H-doped Σ3 (111)[1-10] symmetric tilt grain boundary of fcc Al, one impurity atom per 0.83 nm² by PBEsol (remark: the same calculation in r2SCAN missed its lab check) → lowest segregation energy, referenced to an interstitial site in bulk Al (negative values favour segregation) -0.05 eV